DFT results

## K2Cd2STe2 in C2/m, neutral Te interstitial, 28-atom cell, from the pure elements
r2SCAN results
formation enthalpy: 0.99 eV

## AlInCu$_2$S$_2$Se$_2$ in C2, monoclinic, neutral Cu vacancy defect (site 1 of 2), 32-atom cell, μ$_i$ = μ$_i$(pure element)
rMS-RPBEl results
remark: doubtful: it includes the strain energy of another functional's geometry
formation enthalpy: 0.25 eV

## MgBi2Te4 in R-3m, neutral Bi vacancy, 28-atom cell, from the pure elements
r²SCAN+D3(BJ) results
formation enthalpy: 3.09 eV

## Cu$_3$AgPt in I4mm, tetragonal, neutral Ag antisite on the Pt site, 25-atom cell, μ$_i$ = μ$_i$(pure element)
r2SCAN results
formation enthalpy: 0.30 eV

## NbAlSr$_2$O$_6$ in I4/m, tetragonal, neutral O vacancy defect (site 1 of 2), 40-atom cell, μ$_i$ = μ$_i$(pure element)
PBEsol results
formation enthalpy: 6.48 eV

## GaNiCr$_4$S$_8$ in F-43m, cubic, neutral S antisite on the Cr site, 28-atom cell, μ$_i$ = μ$_i$(pure element)
PBEsol results
formation enthalpy: 3.00 eV

## AlWC$_2$ in P3m1, trigonal, neutral Al antisite on the C site (next to 1 Al and 3 W), 36-atom cell, μ$_i$ = μ$_i$(pure element)
PET-OMat-S (machine-learned potential) results
formation enthalpy: 2.93 eV

## W$_3$Zr$_3$N$_4$ in C2, monoclinic, neutral Zr antisite on the W site (site 2 of 2), 30-atom cell, μ$_i$ = μ$_i$(pure element)
r2SCAN results
formation enthalpy: -2.92 eV